Computed values

Crystal; Space group; System; Functional; Result
Ge; Im-3m; -; WC; "electronic DOS in a window of about ±0.2 eV centered on the Fermi energy 0.491 states/eV per atom; average Fermi velocity 15.77 10⁵ m/s"
MnFe; P4/mmm, #123; -; MEAM (force field); total energy with respect to the CuPt structure type -5.89 meV atom⁻¹
WZr2Mo2C5; R3m; -; r2SCAN meta-GGA; "density 9.042 g/cm^3; average distance from each atom to its closest neighbor 2.226 Å; a-axis lattice constant 3.188 Å; cell parameter along the c axis 38.70 Å; average distance from the Zr site to its 6 nearest neighbors 2.316 Å"
TiAu₄; I4/m, #87; +1.5% uniaxial strain along [100]; GGA-PBEsol; V/N 16.6 Å3/atom
La2WO6; Pmn21; -1.5% biaxial strain in the (001) plane; MACE-MPA-0 (machine-learned potential); "energy difference ΔE with respect to the unstrained lattice 4.431 meV atom⁻¹; mean in-plane stress σ∥ (positive = tensile) -3.081 GPa"
GeSiO₄; C222₁, #20; -; GGA-PBEsol; static dielectric constant 4.8
thortveitite-type manganese(II) pyroarsenate; -; spins ferromagnetic; r2SCAN meta-GGA; ΔHf -1.68 eV/atom
Sn₉Si₂C; P3m1, #156; -2.4% uniaxial strain along [1-100], other dimensions held; GFN1-xTB (tight binding); "energy difference ΔE with respect to the unstrained lattice 2.640 meV atom⁻¹; uniaxial tensile stress (negative in compression) -1.162 GPa"